DFT results

Crystal; Space group; Case; Theory; Remark; ¹⁷⁷Hf Fermi contact hyperfine interaction [MHz]; ¹⁷⁷Hf anisotropic hyperfine parameter b (A∥ = a + 2b) [MHz]
HfO2; No. 29; Y replacing Hf adjacent to F replacing O, charge -1, spin 1/2, on the O site with 3 Hf at a mean 2.10 Å, about C1 symmetry, nucleus: Hf with 7 O at 2.06 to 2.25 Å, 3.15 Å from the atom with the most spin; HSE06; "hardly checked against measurements for such a metal; this charge is never the stable one; the electron may be partly the host's own; the orbital term is left out, and may be large; the isotropic part lacks core polarization"; -3.01; 8.36